DFT results

Task: estimate the PBEsol (partly with r2SCAN force constants) + T-matrix and Boltzmann transport result for H in an interstitial position in sphalerite ZnSe (q = +1, defect density 1×10²⁰ cm⁻³, without phonon-carrier scattering) (remark: the same calculation in r2SCAN missed its lab check on dopants that give free carriers; the defect's scattering is probably a little low; rough, as an atom is too loosely held to be harmonic).
Answer: phonon heat conductivity at a temperature of 200 K 13.5 W m⁻¹ K⁻¹, phonon heat conductivity at a temperature of 400 K 7.70 W m⁻¹ K⁻¹ and phonon heat conductivity at a temperature of 600 K 5.31 W m⁻¹ K⁻¹

Q: What does HSE06 hybrid DFT give for a pair made of substitutional F on the O site and substitutional P on the Si site in ZrSiO4 (I41/amd) (charge -1, spin 1/2, about C1 symmetry, nucleus: Si with 4 O at 1.60 to 1.63 Å, 3.65 Å from the atom with the most spin) (remark: this charge is never the stable one; the isotropic part lacks core polarization)?
A: The smallest-magnitude principal value of the ²⁹Si hyperfine tensor is -9.50 MHz, the ²⁹Si principal hyperfine coupling constant (intermediate in magnitude) is -9.81 MHz and the silicon-29 hyperfine interaction along the principal axis of strongest coupling is -11.3 MHz.

Q: What does HSE06 hybrid DFT give for substitutional Bi on the P site in Al3InP4 (P-43m) (ordered phase of the alloy)?
A: The full width at half maximum of the emission band at 300 K for electron capture at charge +1 is 0.30 eV.

Task: estimate the HSE06 hybrid DFT result for W_Ga point defect close to the interface of amorphous Al2O3 on amorphous InGaZnO4 (within a-InGaZnO4, 0.6 Å beyond interface 2, first shell of 5 O) (remark: one site in one model; one charge is only metastable; the glass itself may hold the carrier; not converged with the cell's size; an unsure charge correction; includes rebonding).
Answer: vertical CTL (+2 → +3) referenced to the VBM of a-InGaZnO4 1.27 eV, lattice relaxation energy following the vertical +2 → +3 transition 1.71 eV and ΔQ between the relaxed geometries of charge states +3 and +2 19.4 amu^½ Å

Task: estimate the r2SCAN meta-GGA result for a Zn atom (bonded to 5 O; 3.66 Å from the defect) at an O vacancy (charge 0; the missing O was bonded to 1 In and 3 Zn; nearest metals In at 2.1 Å, Zn at 2.2 Å, Zn at 2.5 Å, Zn at 2.7 Å and Zn at 3.1 Å) in amorphous In-Zn mixed oxide with a molar In-to-Zn ratio of 1:5 (remark: not checked against measurements; a learned potential made the glass; it may ionize in a larger cell; with the core hole its sign may differ).
Answer: initial-state zinc 1s core-electron binding energy minus its mean value in the film without defects -0.27 eV and initial-state contribution to the Zn 1s binding energy shift, referenced to the same atom with no defect present 0.10 eV

Q: What does r2SCAN+rVV10 give for the band of the antisymmetric Hf-O stretch of O bonded to three Hf and Ru (the higher in wavenumber of 2 such; one mode per cell) at the reacting site after the step O-H* + RuCp2 → O-Ru(C5H5)* + CpH on hydroxylated (-111)-oriented monoclinic HfO2 surface with 2.3 × 10¹⁴ terminal and 2.3 × 10¹⁴ bridging OH per cm² (in-plane cell area of 1.3 nm²) (remark: not checked against measurements; the product may have lower forms; less sure, as it couples to atoms that were held)?
A: The absolute IR intensity A per cell (E-field perpendicular to the surface) is 17 km/mol.

Task: estimate the HSE06-D3(BJ)//r2SCAN+rVV10 result for the reaction Zr(CH3)3* + F* + CH4(g) → Zr(CH3)4* + HF(g) at a top Zr atom (originally bonded to 6 F; already out on the surface, 6.4 Å from its lattice site) on fluorine-terminated m-ZrO2(-111) with a F surface density of 18.0 nm⁻² (reconstructed surface, 1.33 nm² cell) (remark: not checked against measurements; the surface has many rebuilt forms, and lower ones may exist; the surface is metastable, as it has a lower form).
Answer: energy of reaction for ligand uptake 2.79 eV

Task: estimate the r2SCAN+rVV10//rev-vdW-DF2 result for the elementary step HCHO* → CH2* + O* on the Rh(111) surface precovered by 2.5 Me-amd nm⁻² (1.57 nm² cell, Me-amd: N,N'-dimethylacetamidinate) (remark: the same calculation in rev-vdW-DF2 missed its lab check on clean surfaces' barriers; the slab's lower magnetic state isn't used).
Answer: activation barrier relative to the adsorbed reactant 1.20 eV and reverse reaction barrier with respect to separately adsorbed products 1.51 eV

Q: What does r2SCAN + one-dimensional multiphonon theory with HSE06 coupling give for a pair made of substitutional Li on the Ga site and substitutional Mg on the Ga site in alpha-GaN (net spin moment: 1 μB for charge -2, 0 μB for charge -3) (remark: the pair isn't bound at some charges; such values missed their lab check badly, and real capture can be far faster)?
A: The σn(T = 300 K) for direct multiphonon capture of an electron at a defect of charge -2 is 9.9e-20 cm².

Q: What does HISS give for substitutional Y on the Sn site in cassiterite (SnO2) (net spin moment: 2 μB for charge +1, 1 μB for charge 0) (remark: this method missed its lab check)?
A: The (+1/0) donor level above the valence band is 0.95 eV and the (+1/0) donor level below the conduction band is 3.10 eV.

Task: estimate the ωB97X-D3(BJ) result for the reactant-side complex on the gas-phase abstraction pathway from Ta(CH3)3Cl2 + O to Ta(CH2)(CH3)2Cl2 + OH (triplet state).
Answer: r(C–H) of the scissile bond 1.09 Å, Mayer bond order of the C–H bond broken in the reaction 0.96, O-H internuclear distance for the bond formed in going from reactants to products 2.96 Å and Mayer bond order of the O–H bond formed in the reaction 0.00

Task: estimate the RPBE + Boltzmann transport result for AlLuSi (Cmcm) (remark: the same calculation in r2SCAN missed its lab check).
Answer: electron-phonon resistivity at 373 K along [100] 15.1 uOhm cm, phonon-limited electrical resistivity along b at 373 K 36.5 uOhm cm, ρc(373 K), phonon-limited 20.2 uOhm cm and direction-averaged phonon-limited resistivity at 373 K 21.0 uOhm cm

Task: estimate the B3LYP-D4/C-PCM with no outer waters result for the [Ce(CHO2)(H2O)7]2+ cation in aqueous media (dodecahedral, doublet, ligand bound by 1 carboxyl O; ligand, in any protonation state: formate).
Answer: internuclear distance between the most positively charged H and the O bonded to it 0.970 Å, E_ZPE 495.3 kJ/mol and Ce coordination number 8

Q: What does PBEsol on rescaled r2SCAN geometries give for Br in an interstitial position in RuSi (Pm-3m) (another low-energy configuration, substitutional Br on the Si sublattice with the ejected Si left off-lattice, Br with 8 Ru and 7 Si neighbors and 0.13 Å from the closest Si site of the perfect crystal) (remark: not checked against measurements; the small cell strains the interstitial, raising its energy)?
A: The relative energy above the r2SCAN lowest-energy site, where Br has 2 Si and 4 Ru nearest neighbors and host Si atoms are relaxed off their lattice sites, no ZPE is 0.08 eV.

Q: What does RPBE//rev-vdW-DF2 give for the reaction AlH3(N(CH3)3)* → AlH2(N(CH3)3)* + H* on Mo(110) precovered with 8.0 Cl per nm² (in-plane cell area 1.12 nm²) (remark: the barrier may be too high, as the path starts above the reactants' lowest state; the saddle has no imaginary mode on a rigid slab; the layer rearranges into a higher form than its reference, and a lower one may exist)?
A: The Ea,app (from the gas-phase reactant) is 0.11 eV and the change in apparent activation energy relative to the clean surface, both measured from the gas phase is 2.62 eV.

Q: What does HISS give for N_O point defect close to the interface of amorphous SiO2 on amorphous InGaZnO4 (distance to interface 1 = 6.5 Å, in a-InGaZnO4, nearest neighbors 1 × Ga, 1 × In, 1 × Zn) (remark: one site in one model; includes a wider rearrangement of the stack; its depth differs with its charge; the same calculation in HSE06 missed its lab check)?
A: The spacing of the (q/q−1) and (q+1/q) charge transition levels, U_eff = ε(q/q−1) − ε(q+1/q), at q = +1 is -0.72 eV and the spacing of the (q/q−1) and (q+1/q) charge transition levels, U_eff = ε(q/q−1) − ε(q+1/q), at q = 0 is 0.08 eV.